Simulation summary

LaCuTeS (R-3m, no. 166) by r²SCAN+rVV10 -> main component V_zz of the EFG tensor at La 5.52 ×10²¹ V/m², EFG asymmetry (La) 0.00, La quadrupolar coupling constant C_Q (absolute value) 27.5 MHz, La NQR frequency ν_NQR (highest line) 5.89 MHz, main component V_zz of the EFG tensor at Cu -0.21 ×10²¹ V/m², EFG asymmetry (Cu) 0.00
C12H16Te2 (P21, no. 4) by r²SCAN+rVV10 -> electron occupation of the 5p subshell per tellurium atom 3.8, mean energy of the filled tellurium 5p states measured from the valence band edge -2.50 eV